DFT results

A Mg_{Fe} center in Rb₃FeO₃ (space group C2/m) (site fraction 1/6) was studied in r2SCAN+rVV10 (remark: doubtful: it includes the strain energy of another functional's geometry), where its substitution energy equals -0.68 eV.

Hf₄NbZn₅ (space group P4/mmm) was studied in GGA-PBEsol, where its lowest optical phonon at the zone centre (negative if imaginary) equals 54.52 cm⁻¹.

Within r2SCAN meta-GGA, a neutral Te_{Pt} center in a sheet of PtTeCl₂ (supercell of 32 atoms) is found to have a height between the outermost atoms of 6.822 Å, a mean outward shift of the defect site's first shell of neighbours of 0.344 Å and a largest shift of a host atom of 0.723 Å.

The (110) surface of In2AsSb (space group Pmc21) (3.9 Å film) was studied in TM, where its ionization energy equals 4.98 eV.

Within BEEF-vdW, Na₃GaI₄ (space group I4/mmm) is found to have a mean electron effective mass of 0.33 m_e.

Pd₅Cu₇ (space group C2/m) was studied in GGA-PBEsol, where its density of states within about 0.4 eV of the Fermi level equals 0.533 states/eV per atom, its shear modulus (Hill average) equals 56.41 GPa, its Young's modulus (Hill average) equals 153.4 GPa and its Poisson's ratio (Hill average) equals 0.360.

Within r2SCAN meta-GGA, a neutral In_{Sc} center (site 1 of 4) in Sc₇InN₈ (space group Pmmm) (supercell of 32 atoms) is found to have a mean outward shift of the defect site's first shell of neighbours of 0.057 Å and a largest shift of a host atom of 0.068 Å.

Within r2SCAN+D3(BJ), a neutral V_{Te} center in FGT (space group P6₃/mmc) (supercell size: 36 atoms, reference: pure elements) is found to have a formation energy of 1.75 eV.

Within r2SCAN meta-GGA, TiTcCoSn (space group F4̄3m) is found to have a volume of 14.8 Å³/atom.

Within GGA-PBEsol, Ca4HfPtO8 (space group P2/m) is found to have a mean electron effective mass of 1.31 m_e.

a lithium platinate(010) slab (space group C2/m) (film thickness 4.5 Å) was studied in HISS (remark: doubtful: it includes the strain energy of another functional's geometry), where its surface energy equals 4.06 J/m2.

Within r2SCAN meta-GGA, Ti4C3Ge (space group P63/mmc) is found to have a lattice constant a of 3.088 Å and a lattice constant c of 22.74 Å. When Ti4C3Ge (P63/mmc) is measured, a = 3.1, c = 22.85 Å.

A Pt_{Ag} center in Ba₃MgAg₂ (space group P4/mmm) (site fraction 1/8) was studied in HSE06 hybrid DFT, where its substitution energy equals -1.03 eV.

Within HSE06 hybrid DFT, a neutral Oᵢ center in Rb₂FeSe₂O₆ (space group R3̄m) (supercell of 44 atoms) (remark: doubtful) is found to have a calculated widest gap near the Fermi level of 1.747 eV.

Within PBEsol+SOC, a Li_{Hf} center in cotunnite hafnia (space group Pnma) (site fraction 1/8) is found to have a net spin moment of the cell of 2.925 μB, a largest spin moment on one atom of 0.403 μB and a largest orbital moment on one atom, in size of 0.006 μB.

A Ti_{V} center (site 1 of 2) in V₅MoSi₂ (space group P4̄m2) (site fraction 1/20) was studied in r2SCAN+rVV10, where its substitution energy equals 0.30 eV.

A Hf_{Ca} center in CaZnIn₅ (space group P4/mmm) (site fraction 1/4) was studied in PET-OMAD-S (machine-learned potential), where its substitution energy equals 1.53 eV.

Within MACE-MPA-0 (machine-learned potential), a neutral Oᵢ center in Sr₂ScRuO₆ (space group R3̄) (supercell size: 30 atoms, reference: pure elements) (remark: not the ground state) is found to have a formation energy of 1.01 eV.

Within HSE06 hybrid DFT, an Au_{B} center in silver tetracyanoborate (space group P4̄3m) (site fraction 1/4) is found to have a mean distance from the doped site to its 4 nearest neighbours of 1.987 Å and a change in volume per atom of -0.567 %.

Within r2SCAN meta-GGA, a K₂MnH₆(110) slab (space group Fm3̄m) (film thickness 11.4 Å) is found to have a largest spin moment on one atom of 2.567 μB.

Within r2SCAN meta-GGA, a neutral Mo_{Nb} center in Nb₂MoCu (space group P4/mmm) (supercell of 32 atoms) is found to have a mean outward shift of the defect site's first shell of neighbours of -0.018 Å and a largest shift of a host atom of 0.048 Å.

The (100) surface plane of hashemite (barium chromate) (film thickness 4.5 Å) was studied in GGA-PBEsol, where its electron affinity equals 3.83 eV.

a dibarium nitride(112̄0) slab (space group R3̄m) (film thickness 5.9 Å) was studied in GGA-PBEsol, where its density of states within about 0.2 eV of the Fermi level equals 0.630 states/eV per atom.

Within r2SCAN meta-GGA, Pt₃AgAuCu₂ (space group P1) is found to have a density of states within about 0.4 eV of the Fermi level of 0.565 states/eV per atom and an energy of mixing from Pt3Ag2Cu2 and Pt3Au2Cu2 in the C2/m structure of -3.393 meV/atom.